Calculated properties

Task: estimate the r2SCAN+D3(BJ) result for ordered Al0.5Ga0.5N in P-4m2, #115.
Answer: ΔHf -1.2 eV/atom

Task: estimate the DFT (LDA) result for Cs3BiAs2F18 in P-3, #147.
Answer: ΔHf -2.6 eV/atom

Task: estimate the DFT (LDA) result for the MgAl2 (11-20) surface in P-3m1, #164 (4.4 Å thick film).
Answer: surface energy σ 1.0 J m-2

Task: estimate the PBE+D3(BJ) result for a 2D sheet of ordered WS1.5Se0.5 in P2_1/m, #11 (2 layers thick).
Answer: calculated electronic band gap 1.4 eV

Q: What does DFT-PBEsol give for a neutral Sb vacancy (next to 4 In) in In2GaSb3 in P3m1 (24-atom cell)?
A: The average nearest-neighbor outward relaxation at the defect site is -0.330 Å and the largest host-atom relaxation distance is 0.976 Å.

Task: estimate the DFT-PBE result for the point defect Sc_La in Sr2LaRuO6 in R-3, #148 (1-in-4 replacement) (remark: not the ground state; doubtful: the moment doesn't fit the electron count, so bands are partly filled on this k-mesh).
Answer: net μ_spin per cell 11.6 μB and maximum spin magnetic moment on a single atom 1.833 μB

Task: estimate the DFT-PBEsol result for the orthorhombic YCrO3 (100) surface (5.5 Å thick film) (remark: not the ground state).
Answer: ⟨dNN⟩ 1.948 Å, z_max − z_min of the slab's atomic positions 4.612 Å and shortest interatomic distance d_min 1.867 Å

Q: What does PET-OMAD-S (machine-learned potential) give for ordered Cd0.5Hg0.5ZnPBr0.75Cl0.25 in Fmm2, #42?
A: The bulk elastic modulus is 39 GPa.

Q: What does PBEsol+D3(BJ) give for the zinc-blende GaN (110) surface in F-43m, #216 (9.5 Å thick film) (remark: doubtful: it includes the strain energy of another functional's geometry)?
A: The surface energy σ is 2.5 J m-2.

Task: estimate the DFT-PBEsol result for the neutral point defect V_Sn in ordered MgSn0.5Si0.5As2 in C2, #5 (32-atom supercell at -3% equibiaxial strain parallel to (110), pure elements as reservoirs).
Answer: ΔEf 3.4 eV

Q: What does rev-vdW-DF2 give for a (100) slab of InSb (approx. thickness 12 Å, As instead of the outermost Sb)?
A: The electronic DOS in a window of about ±0.2 eV centered on the Fermi energy is 0.428 states/eV per atom.

Q: What does DFT-r2SCAN give for Sn substituting for Sb in tetragonal Mn2Sb in P4/nmm (1 in 8) (remark: not the ground state)?
A: The maximum spin magnetic moment on a single atom is 3.968 μB.

Task: estimate the PW91 result for the point defect C_N (site 6 of 6) in YGa4AlN6 in P3m1, #156 (doped with 16.7% carbon) (remark: doubtful).
Answer: net μ_spin per cell 0.097 μB and maximum spin magnetic moment on a single atom 0.013 μB

Task: estimate the DFT (LDA) result for the neutral point defect V_Bi in Bi2O2Se in I4/mmm, #139 (supercell of 25 atoms) (remark: doubtful: the moment doesn't fit the electron count, so bands are partly filled on this k-mesh).
Answer: net μ_spin per cell 1.44 μB and maximum spin magnetic moment on a single atom 0.270 μB

Q: What does DFT-PBE give for the (110) surface of Ba2YTaO6 in Fm-3m (12.0 Å film)?
A: The ⟨dNN⟩ is 2.172 Å, the z_max − z_min of the slab's atomic positions is 11.45 Å and the shortest interatomic distance d_min is 1.865 Å.

Task: estimate the DFT-PBE result for CrB-type VB in Cmcm, #63.
Answer: ΔHf -0.9 eV/atom
In experiments on it, the formation enthalpy is -138.49 kJ/mol (298 K).